Calculated properties

Task: estimate the ωB97M-V/SMD//B3LYP-D4 result for Hf–O rupture in Hf(OH)3–OY(OH)2(H2O) by H3O⁺-accompanied HF in aqueous medium (cluster model, doped or mixed HfO2) (3 more waters included explicitly, 1 mol dm⁻³ etchant with its components already associated, metal first takes up the new ligand) (remark: this method missed its lab check; in ωB97M-V/SMD it lies below a neighboring minimum, so is no barrier from that side; includes the metal's uptake of water; the metal may hold too few waters; forms with a further bridge, which can be much lower, were left out).
Answer: relative free energy of the second transition structure (H transfer) at 25 °C, with the sum of the isolated reactants set to zero -201.9 kJ mol⁻¹ and Gibbs energy ΔG of the Hf–O bond-breaking transition state TS3 at 25 °C referenced to infinitely separated reactants -203.0 kJ mol⁻¹

Task: estimate the r²SCAN result for a Ga atom (with a share of the trapped electrons; neighbours O at 1.92, 1.93, 1.97 and 2.11 Å; nearest metal Ga at 2.50 Å; 1.78 Å from the defect) at an O vacancy holding one H (charge -1; as H on metal; the missing O was bonded to 3 Ga; nearest metals Ga at 1.8 Å, Ga at 1.8 Å, Ga at 2.0 Å, Ga at 3.3 Å and Ga at 3.6 Å) in amorphous In-Ga oxide (In:Ga = 1:5) (remark: not checked against measurements; a learned potential made the glass; metals trap two of the electrons, and in HSE06 such forms are almost never as stable as charge +1; without the cell's charged background, about 0.2 eV higher per unit of positive charge; with the core hole its sign may differ).
Answer: initial-state Ga 1s core-level binding energy shift relative to the Ga average in the defect-free film -0.35 eV and Ga 1s BE shift (initial state only, same atom, defective minus pristine) -0.02 eV

Task: estimate the GGA-PBEsol result for the (V_O + C_O) complex in theta-aluminum(III) oxide (ground-state configuration along the migration path) (remark: depends on the cell's size; not checked against measurements).
Answer: P_min (q = 0), lowest principal value of the elastic dipole tensor P_ij (P > 0 for expansion) -27.4 eV, P_2 (q = 0), elastic dipole tensor eigenvalue with P_1 ≤ P_2 ≤ P_3 (positive for expansion) 8.0 eV and P_1 in the 0 charge state (elastic dipole principal values ordered P_1 ≥ P_2 ≥ P_3, positive for dilatation of the crystal) 19.6 eV

Task: estimate the r2SCAN+rVV10 result for the etch step *RuCl + *Cl → RuCl2(g) (the Ru is an adatom, and takes Cl from the terrace) on RuAl(110) with 6.0 chlorine atoms per square nanometre on the terrace (1.00 nm² surface cell) (remark: its electronic state is in doubt; r2SCAN+rVV10's magnetism here may be an artefact; the open-shell product is less sure).
Answer: zero-point correction to the reaction energy to the separated products -0.04 eV

Q: What does DD-PBE0 on HSE06 geometries give for the (V_Ga + Te_P) complex in cubic gallium monophosphide (charge +1, spin 3/2, about C3v symmetry, nucleus: P with 4 Ga at 2.35 to 2.38 Å, 6.68 Å from the atom with the most spin, mean of 3 alike) (remark: the ground state is unsure; the isotropic part lacks core polarization)?
A: The ³¹P isotropic hyperfine interaction a_iso is 5.00 MHz and the ³¹P dipolar HFC A_dip (A∥ = A_iso + 2A_dip) is 1.81 MHz.

Task: estimate the transition-state theory on r2SCAN+rVV10 with PBEsol's prefactor result for Fe_1 on Zr(0001) (remark: this method missed its lab check on barriers; the adatom is metastable, as it's lower once it enters or rearranges the surface; functionals disagree on its spin; the slab's magnetism may be an artefact).
Answer: single-path hopping rate in the most favourable direction at 25 °C 2.3e+10 s⁻¹ and single-path hopping rate in the most favourable direction at 100 °C 6.3e+10 s⁻¹

Q: What does RPBE on r2SCAN geometries give for Nb impurity in dititanium nitride (Ti2N) in P4_2/mnm (Δμ_i ≤ 0 and vacancy E_f ≥ 0 as the only bounds on the rich limits, no limits from other compounds) (remark: the same calculation in r2SCAN missed its lab check)?
A: The activation energy for Ti-vacancy-mediated diffusion at equilibrium under Ti-rich conditions, referenced to the most stable site is 6.03 eV and the equilibrium activation energy for diffusion by the Ti vacancy mechanism, relative to its most stable site (N-rich limit) is 4.26 eV.

Q: What does LAK on r2SCAN geometries give for an O atom (bonded to 1 Ga and 2 Zn; 3.58 Å from the defect) at interstitial H (charge +1; as a hydroxyl; nearest metals Ga at 2.4 Å, Zn at 2.4 Å, Ga at 2.6 Å, Ga at 3.1 Å and Ga at 3.3 Å) in amorphous ternary oxide containing gallium and zinc in a mole ratio of 2 to 1 (remark: such values missed their lab check; a learned potential made the glass)?
A: The NQCC C_Q for ¹⁷O is 4.97 MHz.

Task: estimate the transition-state theory on HSE06//r2SCAN+rVV10 with r2SCAN+rVV10's prefactor result for an isolated P adatom on clean m-HfO2(-111) (remark: the same calculation in r2SCAN+rVV10 missed its lab check on barriers).
Answer: single-path hopping rate in the most favourable direction at 25 °C 4e-13 s⁻¹, single-path hopping rate in the most favourable direction at 100 °C 4.4e-08 s⁻¹, single-path hopping rate in the most favourable direction at 250 °C 0.024 s⁻¹ and single-path hopping rate in the most favourable direction at 400 °C 37 s⁻¹

Q: What does G0W0@ωB97X-D3(BJ)//ωB97X-D3(BJ) give for gaseous BOF2 (name: difluorooxoboron) (remark: not checked against measurements)?
A: The binding energy of the occupied level numbered 13 from the HOMO, degenerate sets counted once is 31.5 eV, the binding energy of the occupied level numbered 14 from the HOMO, degenerate sets counted once is 33.6 eV, the binding energy of the occupied level numbered 15 from the HOMO, degenerate sets counted once is 39.0 eV and the binding energy of the occupied level numbered 16 from the HOMO, degenerate sets counted once is 39.5 eV.

Q: What does TASK on r2SCAN geometries give for monoclinic β-Ga2O3 (C2/m) with 1.67% of the Ga atoms replaced by Y (6.3×10²⁰ cm⁻³) (neutral impurity under periodic boundary conditions, site surrounded by 6 O, cell held at the undoped r2SCAN lattice, without spin-orbit coupling) (remark: the same calculation in HSE06 missed its lab check)?
A: The calculated bandgap shift upon doping, measured between the host-like band edges is 0.066 eV.

Task: estimate the rev-vdW-DF2 result for the reaction Al(iPr-amd)I* → AlI* + iPr-amd* on Al/Cu-terminated θ-CuAl2(101) (iPr-amd: N,N'-diisopropylacetamidinate).
Answer: transition-state Al–N bond length for the bond being broken 2.67 Å, imaginary frequency of the transition state (magnitude, rigid slab) 121 cm⁻¹, net QTAIM charge on the adsorbate in the transition state -0.79 e and ZPE correction to the forward barrier 0.00 eV

Task: estimate the PBE0-D3(BJ) on r2SCAN+rVV10 geometries result for the reaction Al-O + H2 → Al-H + H-O of one molecule with one Al-O bond in amorphous LaAlO3 (at one 1.76 Å bond picked as typical, with the attacked Al bonded to 4 O, and the leaving O to 2 Al and 1 La at angles of 113° and 125° to the bond) (remark: a learned potential made the glass; the attacked bond doesn't fully break).
Answer: calculated transition-state band gap at Γ 5.88 eV and calculated HOMO–LUMO gap of the product cell at Γ 5.74 eV

Q: What does HSE06 on r2SCAN geometries give for an O atom (bonded to 4 Zn; 3.04 Å from the defect) at an O vacancy (charge 0; the missing O was bonded to 2 In and 2 Zn; nearest metals Zn at 1.7 Å, In at 1.9 Å, In at 2.3 Å, Zn at 2.3 Å and Zn at 2.9 Å) in amorphous In-Zn oxide (In:Zn = 1:5) (remark: such values missed their lab check; a learned potential made the glass; it may ionize in a larger cell)?
A: The NQCC C_Q for ¹⁷O is 5.45 MHz.

Task: estimate the r2SCAN with a full core hole result for an O atom (of a hydroxyl; neighbours Zn at 1.97 Å (which has 4 O), Zn at 2.07 Å (4 O), In at 2.34 Å (6 O); H at 0.993 Å; 0.99 Å from the defect) at interstitial H (charge +1; as a hydroxyl; nearest metals Zn at 2.3 Å, Zn at 2.4 Å, Zn at 2.5 Å, Zn at 2.6 Å and In at 2.8 Å) in amorphous 1:3:6 indium-gallium-zinc oxide (1 eV smearing, energy calibration from the experimental ZnO peak position) (remark: such values missed their lab check; a learned potential made the glass; includes a lasting rearrangement of the glass).
Answer: O K-edge absorption onset at a cross section of 0.25 Mb 533.60 eV, centroid energy of the O K-edge absorption spectrum between 528 and 548 eV 539.50 eV, E_peak (O K-edge XAS, peak 1 of 3) 538.9 eV, O K-edge absorption peak energy (2nd of 3 peaks) 544.2 eV and energy of the 3rd of 3 absorption maxima at the oxygen K edge 546.9 eV

Task: estimate the GGA-PBEsol result for the band of the twist of NH2 bonded to Hf and Si (one mode per cell) at the reacting site after the step N-H* + Hf(NEtMe)4 → N-Hf(NEtMe)3* + HNEtMe on β-Si3N4(0001) with 6.0 NH2 and 6.0 NH per nm² (1.5 nm² cell) (remark: not checked against measurements; the product may have lower forms; rough, from few k-points).
Answer: absolute IR intensity A per cell (E ∥ surface, both directions summed) 110 km/mol

Task: estimate the GGA-PBEsol result for the band of the symmetric Mo-Si stretch of SiH bonded to three Mo (one mode per cell) at the reacting site before the step SiH3* → SiH2* + H* (earlier: SiH4 dissociates at its bond to H) on clean Mo(110) (cell area 1.1 nm²) (remark: such values missed their lab check in r2SCAN+rVV10).
Answer: harmonic vibrational frequency 368 cm⁻¹

Task: estimate the r2SCAN ΔSCF on r2SCAN+rVV10 geometries result for a Ti atom (in Cl3Ti; bonded to 3 Cl, and to S of the surface) of the adsorbed product of the step S-H* + TiCl4 → S-TiCl3* + HCl on Ge(100)-(2×1), with one SH and one H on each dimer, and every SH on the same side of the row (coverage 0.78 per nm²) (remark: its lab check passed, but had no case like this; its calibration, in a metal, may not carry over; the product may have lower forms; less sure, as electrons probably drifted into a level that the hole pulls down; less sure for a transition metal in a compound).
Answer: Ti 2p3/2 binding energy (referenced to the vacuum level of the adsorbate-free surface, calibrated to one measured line) 461.87 eV

Task: estimate the r²SCAN result for the (F_i + V_Si) complex in 4H-carborundum in P6_3mc (4H polytype, charge -1, Cs symmetry, atom: the defect's F, with 1 C as neighbours) (remark: the ground state's spin is unsure).
Answer: on-site force constant along the stiffest axis (all other atoms fixed) 26.7 eV/Å², on-site force constant along the intermediate principal axis (all other atoms fixed) 3.60 eV/Å² and minimum principal value of the onsite force-constant tensor Φ_ii (all other atoms clamped) 3.13 eV/Å²

Task: estimate the r²SCAN result for a Zn atom (bonded to 4 O; 3.91 Å from the defect) at an O vacancy (charge 0; the missing O was bonded to 1 In and 2 Zn; nearest metals Zn at 1.4 Å, Zn at 1.7 Å, In at 1.9 Å, Zn at 3.4 Å and Zn at 3.5 Å) in amorphous ternary oxide containing indium and zinc in a mole ratio of 1 to 1 (remark: such values missed their lab check; a learned potential made the glass).
Answer: nuclear quadrupole coupling constant C_Q of ⁶⁷Zn 22.8 MHz and asymmetry parameter of the nuclear quadrupole interaction 0.40

Q: What does HSE give for an N vacancy with added H near the interface of SiO2 on the polar faces of GaN (5.9 Å inside GaN from interface 2, SiO2/GaN on the (000-1) N face) (remark: one site in one model; the passivant doesn't stay bonded at the defect; its depth differs with its charge; this method missed its lab check)?
A: The isotropic 69Ga hyperfine splitting constant of the atom bearing the most spin density, in the +3 charge state is 162.2 MHz.

Task: estimate the r2SCAN+rVV10 result for an antipolar o-ZrO2 (211) film (Pbca, freestanding, 5 cation layers thick) (indexing cell 10.1 Å × 5.3 Å × 5.1 Å, HF uptake of 3 per 91 Å² per side) (remark: not checked against measurements; sensitive to the arrangement of H).
Answer: absolute vacuum-level difference between the two surfaces 0.00 eV and ionisation energy minus that of the adsorbate-free film (taken from the bulk valence band edge, mean of both sides) -0.25 eV

Q: What does r²SCAN give for tungsten monocarbide (WC) in P-6m2 (WC-type phase, uniaxially strained normal to (11-20), no Poisson relaxation)?
A: The true tensile stress σ at ε = 1.2% is 8.47 GPa, the true tensile stress σ at ε = 3% is 19.9 GPa, the true tensile stress σ at ε = 6% is 35.9 GPa, the true tensile stress σ at ε = 9% is 48.6 GPa, the true tensile stress σ at ε = 12% is 58.8 GPa and the true tensile stress σ at ε = 15% is 66.3 GPa.

Q: What does r2SCAN with semicore states give for a Ga atom (bonded to 4 O at 1.85 to 1.91 Å) in amorphous 1:2:1 indium-gallium-zinc oxide (pristine, quenched model 8) (remark: such values missed their lab check; a learned potential made the glass)?
A: The ⁷¹Ga C_Q is -16.3 MHz.